Crystal; Symmetry; Theory; Result; experiment
Ba2PI; R-3m, No. 166; r²SCAN+rVV10; "density 4.49 g/cm³; E_compound − E_competing phases -84 meV per atom; atomization energy per atom 4.06 eV per atom"; density = 4.48 g/cm³ (anti-α-NaFeO2 type)
CsCaPt5Sb2; P4/mmm, No. 123; r²SCAN+rVV10; "density 11.23 g/cm³; atomization energy per atom 4.97 eV per atom; electronic DOS g(EF) 0.436 per eV per atom"; -
ThNi3Al2; Cmmm, No. 65; r²SCAN+rVV10; "density 8.38 g/cm³; E_compound − E_competing phases 30 meV per atom; atomization energy per atom 5.34 eV per atom; electronic DOS g(EF) 0.77 per eV per atom"; -
CaNiBi; P63/mmc; r²SCAN+rVV10; "density 7.20 g/cm³; atomization energy per atom 3.68 eV per atom; electronic DOS g(EF) 0.507 per eV per atom"; -